## thermal-mode ALD Ru on Ru(0001) (precursor: Ru(PF₃)₅, co-reactant: N₂O), doses: 10 Pa for 2 s then 100 Pa for 10 s, with 5 s purges
a mean-field microkinetic model on optB88-vdW//rev-vdW-DF2 (worse than guessing on published processes) results
remark: this model missed its lab check; no growth of Ru, with solid RuO2 favoured; that may be false, as this functional puts deposition too far uphill
net Ru growth per cycle (100 °C): 0.00 atoms/nm²
net Ru growth per cycle (200 °C): 0.021 atoms/nm²